Calculated properties

Crystal & Space group & lab value & Functional & Result \\
\hline
Sb2TeBr & R-3m & - & r2SCAN+rVV10 & magnetic moment per atom 0.0 Bohr magnetons per atom \\
wolframite nickel tungsten oxide & - & - & r2SCAN+U & D_calc 7.91 g/cm3; signed distance to the hull of all other phases (positive above) -62 meV atom⁻¹ \\
Ti2Ce5O12 & C2/m & - & Boltzmann equation in r2SCAN & Wigner coherence term as a fraction of the total lattice thermal conductivity at 300 K (r2SCAN, Boltzmann transport) 11.46 %; average frequency-normalised phonon linewidth at 300 K (Boltzmann transport, r2SCAN) 3.83 % \\
barium orthovanadate & R-3m & density 5.14 g/cm³ & r2SCAN+rVV10 & D_calc 5.25 g/cm3; signed distance to the hull of all other phases (positive above) -151 meV atom⁻¹; atomisation energy per atom 6.22 eV/atom \\